DFT results

When diopside (calcium magnesium metasilicate) [C2/c, #15] is calculated with r²SCAN shifted to the HSE06 gap, the absorption threshold for vertical transitions at α = 1 μm⁻¹ is 7.15 eV, the calculated E_onset − E_g is 0.14 eV, the absorption threshold for vertical transitions at α = 10 μm⁻¹ is 8.32 eV, the direct-transition absorption coefficient α(589 nm) is 0.00 per μm and the η_max of an ideal 0.5 μm thick solar cell (direct transitions only) is 0.0 %. We ran r²SCAN+rVV10 shifted to the HSE06 gap on C12H13F3N2O4 [P21] and found that its absorption threshold for vertical transitions at α = 1 μm⁻¹ is 5.38 eV, its calculated E_onset − E_g is 0.00 eV, its absorption threshold for vertical transitions at α = 10 μm⁻¹ is 5.53 eV, its direct-transition absorption coefficient α(589 nm) is 0.00 per μm and its η_max of an ideal 0.5 μm thick solar cell (direct transitions only) is 0.0 %. When AcBr3 [P63/m] is calculated with r²SCAN+rVV10 shifted to the HSE06 gap, the absorption threshold for vertical transitions at α = 1 μm⁻¹ is 5.70 eV, the calculated E_onset − E_g is 0.52 eV, the absorption threshold for vertical transitions at α = 10 μm⁻¹ is 6.14 eV, the direct-transition absorption coefficient α(589 nm) is 0.00 per μm and the η_max of an ideal 0.5 μm thick solar cell (direct transitions only) is 0.0 %. When ordered Rb₀.₄K₀.₆F [C2/m, #12] is calculated with r²SCAN shifted to the HSE06 gap, the absorption threshold for vertical transitions at α = 1 μm⁻¹ is 7.67 eV, the calculated E_onset − E_g is 0.11 eV, the absorption threshold for vertical transitions at α = 10 μm⁻¹ is 8.59 eV, the direct-transition absorption coefficient α(589 nm) is 0.00 per μm and the η_max of an ideal 0.5 μm thick solar cell (direct transitions only) is 0.0 %. We ran r²SCAN+U shifted to the HSE06 gap on KFe₂Al₃Si₂O₁₂H₂ [P1, #1] and found that its absorption threshold for vertical transitions at α = 1 μm⁻¹ is 3.96 eV, its calculated E_onset − E_g is 0.16 eV, its absorption threshold for vertical transitions at α = 10 μm⁻¹ is 6.77 eV, its direct-transition absorption coefficient α(589 nm) is 0.00 per μm and its η_max of an ideal 0.5 μm thick solar cell (direct transitions only) is 0.0 %. When Ba₃PoO₆ [P2₁/c, #14] is calculated with r²SCAN shifted to the HSE06 gap, the absorption threshold for vertical transitions at α = 1 μm⁻¹ is 3.69 eV, the calculated E_onset − E_g is 0.38 eV, the absorption threshold for vertical transitions at α = 10 μm⁻¹ is 4.14 eV, the direct-transition absorption coefficient α(589 nm) is 0.00 per μm and the η_max of an ideal 0.5 μm thick solar cell (direct transitions only) is 0.5 %. When Cs₅H₃Br₂ [C2/m, #12] is calculated with r²SCAN+rVV10 shifted to the HSE06 gap, the absorption threshold for vertical transitions at α = 1 μm⁻¹ is 3.89 eV, the calculated E_onset − E_g is 0.05 eV, the absorption threshold for vertical transitions at α = 10 μm⁻¹ is 4.55 eV, the direct-transition absorption coefficient α(589 nm) is 0.00 per μm and the η_max of an ideal 0.5 μm thick solar cell (direct transitions only) is 0.1 %. When ordered In₀.₂₅Ga₁.₇₅O₃ [P-1, #2] is calculated with r²SCAN shifted to the HSE06 gap, the absorption threshold for vertical transitions at α = 1 μm⁻¹ is 4.08 eV, the calculated E_onset − E_g is 0.14 eV, the absorption threshold for vertical transitions at α = 10 μm⁻¹ is 5.21 eV, the direct-transition absorption coefficient α(589 nm) is 0.00 per μm and the η_max of an ideal 0.5 μm thick solar cell (direct transitions only) is 0.0 %. When K₂GeSe₂S [C2/m, #12] is calculated with r²SCAN+rVV10 shifted to the HSE06 gap, the absorption threshold for vertical transitions at α = 1 μm⁻¹ is 3.15 eV, the calculated E_onset − E_g is 0.38 eV, the absorption threshold for vertical transitions at α = 10 μm⁻¹ is 3.83 eV, the direct-transition absorption coefficient α(589 nm) is 0.00 per μm and the η_max of an ideal 0.5 μm thick solar cell (direct transitions only) is 2.6 %. When orthorhombic CoGdO₃ is calculated with r²SCAN+U shifted to the HSE06 gap, the absorption threshold for vertical transitions at α = 1 μm⁻¹ is 3.39 eV, the calculated E_onset − E_g is 0.37 eV, the absorption threshold for vertical transitions at α = 10 μm⁻¹ is 3.56 eV, the direct-transition absorption coefficient α(589 nm) is 0.00 per μm and the η_max of an ideal 0.5 μm thick solar cell (direct transitions only) is 1.7 %. When GaTeBr [Cmc2₁, #36] is calculated with r²SCAN+rVV10 shifted to the HSE06 gap, the absorption threshold for vertical transitions at α = 1 μm⁻¹ is 3.03 eV, the calculated E_onset − E_g is 0.11 eV, the absorption threshold for vertical transitions at α = 10 μm⁻¹ is 3.37 eV, the direct-transition absorption coefficient α(589 nm) is 0.00 per μm and the η_max of an ideal 0.5 μm thick solar cell (direct transitions only) is 4.0 %. We ran r²SCAN shifted to the HSE06 gap on Sr2SnO(PO4)2 [C2/c] and found that its absorption threshold for vertical transitions at α = 1 μm⁻¹ is 6.04 eV, its calculated E_onset − E_g is 0.48 eV, its absorption threshold for vertical transitions at α = 10 μm⁻¹ is 6.88 eV, its direct-transition absorption coefficient α(589 nm) is 0.00 per μm and its η_max of an ideal 0.5 μm thick solar cell (direct transitions only) is 0.0 %. When La₃CmO₄Cl₄ [Pmm2, #25] is calculated with r²SCAN shifted to the HSE06 gap, the absorption threshold for vertical transitions at α = 1 μm⁻¹ is 5.94 eV, the calculated E_onset − E_g is 0.34 eV, the absorption threshold for vertical transitions at α = 10 μm⁻¹ is 6.60 eV, the direct-transition absorption coefficient α(589 nm) is 0.00 per μm and the η_max of an ideal 0.5 μm thick solar cell (direct transitions only) is 0.0 %. We ran r²SCAN+U shifted to the HSE06 gap on Na₂CoPO₄F [P6₃/m, #176] and found that its absorption threshold for vertical transitions at α = 1 μm⁻¹ is 5.50 eV, its calculated E_onset − E_g is 0.55 eV, its absorption threshold for vertical transitions at α = 10 μm⁻¹ is 6.02 eV, its direct-transition absorption coefficient α(589 nm) is 0.00 per μm and its η_max of an ideal 0.5 μm thick solar cell (direct transitions only) is 0.0 %. When MnNiF₆ [R-3, #148] is calculated with r²SCAN+U shifted to the HSE06 gap, the absorption threshold for vertical transitions at α = 1 μm⁻¹ is 4.35 eV, the calculated E_onset − E_g is 0.68 eV, the absorption threshold for vertical transitions at α = 10 μm⁻¹ is 4.45 eV, the direct-transition absorption coefficient α(589 nm) is 0.00 per μm and the η_max of an ideal 0.5 μm thick solar cell (direct transitions only) is 0.0 %. We ran r²SCAN shifted to the HSE06 gap on PdNa₂F₄ [P2₁/c, #14] and found that its absorption threshold for vertical transitions at α = 1 μm⁻¹ is 4.38 eV, its calculated E_onset − E_g is 0.74 eV, its absorption threshold for vertical transitions at α = 10 μm⁻¹ is 7.26 eV, its direct-transition absorption coefficient α(589 nm) is 0.00 per μm and its η_max of an ideal 0.5 μm thick solar cell (direct transitions only) is 0.2 %. When GaAgSiSe₄ [I-4, #82] is calculated with r²SCAN+rVV10 shifted to the HSE06 gap, the absorption threshold for vertical transitions at α = 1 μm⁻¹ is 2.95 eV, the calculated E_onset − E_g is 0.15 eV, the absorption threshold for vertical transitions at α = 10 μm⁻¹ is 3.40 eV, the direct-transition absorption coefficient α(589 nm) is 0.00 per μm and the η_max of an ideal 0.5 μm thick solar cell (direct transitions only) is 4.8 %. We ran r²SCAN+U+rVV10 shifted to the HSE06 gap on rokühnite (FeCl₂·2H₂O) and found that its absorption threshold for vertical transitions at α = 1 μm⁻¹ is 4.50 eV, its calculated E_onset − E_g is 0.59 eV, its absorption threshold for vertical transitions at α = 10 μm⁻¹ is 5.91 eV, its direct-transition absorption coefficient α(589 nm) is 0.00 per μm and its η_max of an ideal 0.5 μm thick solar cell (direct transitions only) is 0.0 %. When Li₆RbSbO₆ [R-3m, #166] is calculated with r²SCAN shifted to the HSE06 gap, the absorption threshold for vertical transitions at α = 1 μm⁻¹ is 5.70 eV, the calculated E_onset − E_g is 0.49 eV, the absorption threshold for vertical transitions at α = 10 μm⁻¹ is 6.33 eV, the direct-transition absorption coefficient α(589 nm) is 0.00 per μm and the η_max of an ideal 0.5 μm thick solar cell (direct transitions only) is 0.0 %. When Ti₂CaSrO₆ [Cmcm, #63] is calculated with r²SCAN shifted to the HSE06 gap, the absorption threshold for vertical transitions at α = 1 μm⁻¹ is 3.84 eV, the calculated E_onset − E_g is 0.26 eV, the absorption threshold for vertical transitions at α = 10 μm⁻¹ is 4.10 eV, the direct-transition absorption coefficient α(589 nm) is 0.00 per μm and the η_max of an ideal 0.5 μm thick solar cell (direct transitions only) is 0.3 %. When C11H8BrN3O [P-1] is calculated with r²SCAN+rVV10 shifted to the HSE06 gap, the absorption threshold for vertical transitions at α = 1 μm⁻¹ is 3.43 eV, the calculated E_onset − E_g is 0.04 eV, the absorption threshold for vertical transitions at α = 10 μm⁻¹ is 3.56 eV, the direct-transition absorption coefficient α(589 nm) is 0.00 per μm and the η_max of an ideal 0.5 μm thick solar cell (direct transitions only) is 1.5 %. When MgCa₃O₄ [Pmmm, #47] is calculated with r²SCAN shifted to the HSE06 gap, the absorption threshold for vertical transitions at α = 1 μm⁻¹ is 6.00 eV, the calculated E_onset − E_g is 0.38 eV, the absorption threshold for vertical transitions at α = 10 μm⁻¹ is 6.30 eV, the direct-transition absorption coefficient α(589 nm) is 0.00 per μm and the η_max of an ideal 0.5 μm thick solar cell (direct transitions only) is 0.0 %. When CaPbTeO6 [P312] is calculated with r²SCAN shifted to the HSE06 gap, the absorption threshold for vertical transitions at α = 1 μm⁻¹ is 3.77 eV, the calculated E_onset − E_g is 0.40 eV, the absorption threshold for vertical transitions at α = 10 μm⁻¹ is 4.51 eV, the direct-transition absorption coefficient α(589 nm) is 0.00 per μm and the η_max of an ideal 0.5 μm thick solar cell (direct transitions only) is 0.5 %. We ran r²SCAN+rVV10 shifted to the HSE06 gap on KNBr [C2/m, #12] and found that its absorption threshold for vertical transitions at α = 1 μm⁻¹ is 5.48 eV, its calculated E_onset − E_g is 0.12 eV, its absorption threshold for vertical transitions at α = 10 μm⁻¹ is 5.62 eV, its direct-transition absorption coefficient α(589 nm) is 0.00 per μm and its η_max of an ideal 0.5 μm thick solar cell (direct transitions only) is 0.0 %.